Computed values

Within HSE06 on r²SCAN geometries, an O atom (bonded to 1 In and 2 Ga; 3.87 Å from the defect) at an O vacancy holding two H (charge +2; as one H on metal and a hydroxyl; the missing O was bonded to 2 In and 2 Zn; nearest metals Zn at 1.9 Å, Zn at 2.0 Å, In at 2.3 Å, In at 2.7 Å and Ga at 3.5 Å) in reduced-density amorphous InGaZnO4 (ρ = 5.24 g cm⁻³) (remark: such values missed their lab check; a learned potential made the glass) is found to have an electric quadrupole coupling constant C_Q of the O-17 nucleus of 4.47 MHz.

An O atom (bonded to 1 In, 1 Ga and 1 Zn at 1.86 to 2.05 Å) in amorphous In-Ga-Zn oxide (In:Ga:Zn = 2:1:1) (defect-free, quenched sample 3) was studied in r²SCAN (remark: such values missed their lab check; a learned potential made the glass), where its electric quadrupole coupling constant C_Q of the O-17 nucleus equals 5.83 MHz and its asymmetry η_Q of the quadrupole coupling tensor equals 0.35.